First-principles data

Q: What does PBEsol give for TaTiW2Mo2 (I4/mmm)?
A: The V/N is 15.7 A^3/atom.